Calculated properties

Compound  Space group  Case  Theory  Remark  Highest optical phonon frequency at Γ [1/cm]
MgRuO$_{4}$F  C2/m  -  r2SCAN meta-GGA  without LO-TO splitting  949
H$_{4}$SnP$_{2}$F$_{2}$  C2/m  -  rVV10  without LO-TO splitting  2400
chalcopyrite ZnSiSb$_{2}$  -  +1% biaxial strain parallel to (100)  r2SCAN meta-GGA  without LO-TO splitting  337
InGa3P2As2  P3m1  at 4 GPa  HSE06 hybrid DFT  without LO-TO splitting  395